tetragonal Ti2Pt2GeSi [P-4m2] / SevenNet-l3i5 (machine-learned potential) / elastic stiffness constant C44: 48.66 GPa / ν_H: 0.378 / polycrystalline longitudinal sound velocity: 4.672 km/s / v_t (polycrystal): 2.069 km/s / Debye temperature derived from elastic moduli: 267.8 K
tetragonal IrCo3Al4 [P4/mmm] / PET-OMat-S (machine-learned potential) / elastic stiffness constant C44: 131.3 GPa / ν_H: 0.259 / polycrystalline longitudinal sound velocity: 6.359 km/s / v_t (polycrystal): 3.629 km/s / Debye temperature derived from elastic moduli: 522.0 K
tetragonal Pd2CuGa [P4/mmm] / PET-OMat-S (machine-learned potential) / elastic stiffness constant C44: 72.02 GPa / ν_H: 0.333 / polycrystalline longitudinal sound velocity: 4.684 km/s / v_t (polycrystal): 2.345 km/s / Debye temperature derived from elastic moduli: 323.6 K
rhombohedral IrCo3Si4 [R3] / DFT (PBEsol) / elastic stiffness constant C44: 106.2 GPa / ν_H: 0.312 / polycrystalline longitudinal sound velocity: 6.653 km/s / v_t (polycrystal): 3.480 km/s / Debye temperature derived from elastic moduli: 516.3 K